We ran r2SCAN+SOC on tetragonal LaGa6 (P4/mmm) and found that its density of states within about 0.2 eV of the Fermi level is 0.187 states/eV per atom. When tetragonal Zr4PdAg3 (P4/mmm) is calculated with PBEsol, the energy of formation is -0.20 eV per atom. When PtRh2 (I4/mmm) is calculated with PBEsol, the lowest optical phonon at the zone centre (negative if imaginary) is 125.7 cm⁻¹, the resistivity from phonons at 300 K (in the basal plane) is 6.048 μΩ cm, the resistivity from phonons at 300 K (along c) is 6.942 μΩ cm, the electron-phonon coupling constant λ is 0.401 and the electrons' mean free path at 300 K is 6.283 nm. When monoclinic Pb6Se3TeS2 (C2/m) is calculated with PET-OMAD-S (machine-learned potential), the lowest optical phonon at the zone centre (negative if imaginary) is -37.51 cm⁻¹.